Simulation summary

bilayer of α-In2Se3 (fourfold side down) on α-In2Se3 (fourfold side up) in AcBbA AbBcA stacking, anion sites in capitals, lowest plane first, at a biaxial strain of -2% by HSE06-D3(BJ) on r2SCAN+rVV10 geometries (remark: not checked against measurements; a layer's own planes slip at some shifts, so it may keep its form only by symmetry; sensitive to the layer spacing, which this method didn't relax) → energy difference from the AcBbA BcCaB-stacked bilayer 132.31 meV per unit cell